Task: estimate the DFT-PBE result for a (100)-oriented surface of Mg3Zn2HgO6 (space group C2) (9.8 Å film) (remark: doubtful: it includes the strain energy of another functional's geometry).
Answer: surface formation energy 1.09 J/m^2

Task: estimate the DFT-PBEsol result for the (001) surface of rutile VO2 (space group P42/mnm) (4.2 Å film).
Answer: surface formation energy 1.65 J/m^2

Q: What does DFT-PBEsol give for a (010)-oriented surface of TiGeSi (space group Fdd2) (4.3 Å film)?
A: The surface formation energy is 1.77 J/m^2.

Task: estimate the DFT (LDA) result for the (100) surface of Zr3Ga2 (space group P4/mbm) (11.0 Å film) (remark: doubtful: it includes the strain energy of another functional's geometry).
Answer: surface formation energy 2.31 J/m^2

Task: estimate the r2SCAN+D3(BJ)-ATM result for a (100)-oriented surface of Ga3PAs2 (space group Imm2) (8.0 Å film) (remark: doubtful: it includes the strain energy of another functional's geometry).
Answer: surface formation energy 0.87 J/m^2

Task: estimate the PET-OMat-S (machine-learned potential) result for a (100)-oriented surface of alpha-WO3 (space group P4/ncc) (7.9 Å film).
Answer: surface formation energy 0.92 J/m^2

Task: estimate the DFT-PBE result for the (001) surface of YB12 (space group Fm-3m) (11.2 Å film) (remark: doubtful: it includes the strain energy of another functional's geometry).
Answer: surface formation energy 3.70 J/m^2

Q: What does DFT-PBEsol give for a (11-20)-oriented surface of GaAlInP3 (space group P3m1) (7.9 Å film)?
A: The surface formation energy is 0.78 J/m^2.

Q: What does DFT-PBEsol give for a (110)-oriented surface of zinc-blende BN (3.8 Å film)?
A: The surface formation energy is 3.42 J/m^2.

Task: estimate the revPBE result for a (010)-oriented surface of Ta2O5 (space group Pmmn) (6.6 Å film).
Answer: surface formation energy 0.59 J/m^2

Q: What does PET-OMAD-S (machine-learned potential) give for a (100)-oriented surface of tetragonal Pt2Si (6.0 Å film) (remark: doubtful)?
A: The surface formation energy is 1.64 J/m^2.

Task: estimate the DFT-PBEsol result for a (10-10)-oriented surface of wurtzite ZnO (space group P63mc) (5.6 Å film).
Answer: surface formation energy 0.92 J/m^2

Q: What does DFT-r2SCAN give for a (010)-oriented surface of ordered Hf0.5Ti0.5MoC2 (space group C2/m) (4.7 Å film) (remark: doubtful: it includes the strain energy of another functional's geometry)?
A: The surface formation energy is 3.19 J/m^2.

Q: What does PBEsol+D3 give for a (110)-oriented surface of B3 AlP (5.8 Å film) (remark: doubtful: it includes the strain energy of another functional's geometry)?
A: The surface formation energy is 1.23 J/m^2.

Task: estimate the BLYP result for a (001)-oriented surface of Ru2Al3 (space group I4/mmm) (21.4 Å film).
Answer: surface formation energy 0.83 J/m^2

Task: estimate the SCAN result for a (010)-oriented surface of CsI3 (space group Pnma) (13.6 Å film) (remark: doubtful: it includes the strain energy of another functional's geometry).
Answer: surface formation energy 0.07 J/m^2